Formula  Method  Remark  Segregation energy from the Ru lattice interior, most stable bulk site as reference (negative = stable segregation) [eV]
Co diffusion along the (21-31) twin boundary in hcp Ru  r2SCAN  this method missed its lab check  -0.50